Within r2SCAN+rVV10//rev-vdW-DF2, O/CoAl(110) adlayer system with atomic O on the mixed Al/Co termination (0.91 nm² cell) (remark: not checked against measurements; the surface itself rearranges; at best metastable in rev-vdW-DF2; the energy of spin polarization is rev-vdW-DF2's; the program warned about an electronic state; may be far too high, as forms that rebuild the surface were set aside; the slab's lower magnetic state isn't used) is found to have an average formation energy per adsorbate with respect to O2 gas, 15.4 adsorbates/nm² of -3.37 eV.

Within HSE06-D3(BJ)//r2SCAN+rVV10, the etch step (*Ge)2SiCl2 + Cl(g) → (*Ge)SiCl3 + *Ge• (Cl• breaking the Si-Ge back bond, from the Si side; once the site has reacted with 1 Cl2; Ge in place of two of the site's Si neighbours) on (2×1) Si(100) with Cl on every dimer atom, one each (1.18 nm² cell) (remark: not checked against measurements; includes the strain of a crowded layer; the path was followed in a higher electronic state; without the halogen atom's spin-orbit coupling) is found to have a reaction energy from the separated reactants to the product of -2.66 eV.

The removal of one surface atom as WO3(g) on initially bare W(110), after adsorbing 7.1 O per nm² (0.85 nm² cell) was studied in r2SCAN+rVV10 (remark: not checked against measurements; an upper bound), where its removal energy at the easiest site found, with any ligands taken from the surface equals 12.02 eV.

The reaction Si-O + HF → Si-F + H-O of one molecule with one Si-O bond in OSG network (SiCOH) of composition Si27C18O45H54 with 1.5 silicon atoms per CH3 group (at one 1.63 Å bond picked as typical, with the attacked Si bonded to 3 O and 1 C, and the leaving O to 2 Si at an angle of 148° to the bond) was studied in PBE0-D3(BJ) on r2SCAN+rVV10 geometries (remark: barely checked against measurements; the glass is a bond-switching model; probably about 0.2 eV too low, to judge by coupled cluster on molecules; the highest of 2 saddles), where its relative TS energy ΔETS (w.r.t. the gas-phase reactant and guest-free glass) equals 1.11 eV and its Ea (from the molecule's lowest state next to the bond) equals 0.71 eV.

a 6-atom Ta cluster on monolayer WS2 (lowest form found, unreacted with the surface) was studied in HSE06+D3(BJ)//r2SCAN+rVV10 (remark: the same calculation in r2SCAN+rVV10 missed its lab check; rests on an intact structure that is metastable against reacting with the surface), where its energy per atom to break the cluster up completely into isolated adatoms on the surface equals 3.20 eV and its mean adsorption energy per atom relative to free atoms (positive = exothermic) equals 5.49 eV.

Within r2SCAN ΔSCF, a Zn atom (neighbours O at 1.97, 1.98, 2.09 and 2.12 Å; nearest metal Zn at 3.03 Å) in amorphous InGaZnO4 with a low mass density of 5.24 g cm⁻³ (defect-free, quenched sample 6) (remark: not checked against measurements; a learned potential made the glass) is found to have a Zn 2p core-level shift (CLS) from the mean Zn binding energy in the pristine film of 0.22 eV.

Within ωB97X-D3(BJ), gaseous BCl3(py) (name: trichloro(pyridine)boron) is found to have a vibrational zero-point energy of 2.751 eV.

amorphous Ti60Ni40 (without spin) was studied in PBEsol on rescaled r2SCAN cells (remark: not checked against measurements; a learned potential made the glass), where its mass density (ρm) equals 6.19 g/cm³.

Ca4 H12 Rh3 [#229] (r2SCAN structure) was studied in DFT (PBEsol), where its areal ballistic conductance for transport normal to the (001) plane equals 0.341 ×10¹⁵ S/m², its areal ballistic conductance for transport normal to the (110) plane equals 0.417 ×10¹⁵ S/m² and its areal ballistic conductance for transport normal to the (111) plane equals 0.463 ×10¹⁵ S/m².

Within r2SCAN meta-GGA, Mg on Si's site in α-quartz SiO2 [P3221] (in its lowest form at each charge) (remark: not checked against measurements) is found to have a ΔV_rel (q = -2, EF = EV) of 14.9 Å³, a charge-state -2 relaxation volume, Fermi level pinned to the conduction band edge of -14.9 Å³, a strain derivative of the defect formation energy, dE_f/dε, for biaxial tension in the (001) plane, q = -2, EF at the VBM of -80 meV/%, a lowest slope of formation energy vs. tensile strain among defect orientations, uniaxial stress along [100], charge -2, Fermi level at the valence band maximum of -50 meV/% and a maximum strain derivative of the defect formation energy over orientations, uniaxial tension along [100], charge state -2, Fermi level at the VBM of 1 meV/%.

Within DD-PBE0, interstitial O in amorphous In-Ga-Zn oxide (In:Ga:Zn = 1:2:1) (at a site where it rests at charge 0 as a peroxide ion, with O bonded to Zn at 2.04 Å, Zn at 2.04 Å, Zn at 2.05 Å, and O bonded to Ga at 2.01 Å, In at 2.20 Å) (remark: a learned potential made the glass; not checked against measurements, and a related check on crystals missed; one site in one model; includes a lasting rearrangement of the glass) is found to have a (0/-2) level's depth below the conduction band minimum of 1.58 eV and a (0/-2) level relative to the valence band maximum of 2.19 eV.

Within B2GP-PLYP-D3(BJ)//ωB97X-D3(BJ), the gas-phase dissociation Co(MeCp)(CO) → Co(CO) + MeCp (remark: not checked against measurements; spin-contaminated) is found to have a bond dissociation energy at 0 K of 3.99 eV.